At the r2SCAN level, SrCa2PdO5 (Immm) shows a nearest neighbours (Pd–O) of 1.92 Å, a nearest neighbours (Ca–O) of 2.28 Å and a nearest neighbours (Sr–O) of 2.82 Å. According to HSE06, TiSnS3 (P21/m) has a computed band gap with spin-orbit coupling of 0.00 eV. At the r²SCAN+rVV10 level, triclinic CuAlBr$_{3}$Cl (#1) shows a band centre from the valence band top (filled shells, Cl 3p) of -4.12 eV. According to HSE06, monoclinic potassium copper iridium bromide (KCuIrBr$_{6}$) (#5) has a sizes of the largest moments within atomic spheres (Cu) of 0.60 μB. According to r2SCAN, rhombohedral intermetallic Sc$_{4}$Pd$_{3}$Ga (#166) has a bulk modulus of 112 GPa. At the r²SCAN+rVV10 level, C10H4Cl5NO2S (P-1) shows an electrons per atom (filled shells, N 2p) of 1.9, a band centre from the valence band top (filled shells, N 2p) of -7.82 eV, an electrons per atom (filled shells, S 3p) of 3.7, a band centre from the valence band top (filled shells, S 3p) of -3.12 eV, an electrons per atom (filled shells, Cl 3p) of 5.0 and a band centre from the valence band top (filled shells, Cl 3p) of -3.29 eV. At the r2SCAN level, monoclinic intermetallic NiPd$_{6}$Pt$_{2}$ (#12) shows a nearest neighbours (Ni–Pd) of 2.67 Å and a nearest neighbours (Pd–Pt) of 2.68 Å. At the HSE06 level, RbMnTiCl6 (C2/c) shows a sizes of the largest moments within atomic spheres (Mn) of 4.49 μB and a sizes of the largest moments within atomic spheres (Ti) of 0.84 μB.